r²SCAN+rVV10 predicts that trisilylamine adsorbed on α-cristobalite SiO2(101) with 4.9 F per nm² (non-dissociative adsorption, θ = 0.61 nm⁻²) has a closest nonbonded contact between adsorbate Si and surface F of 3.28 Å.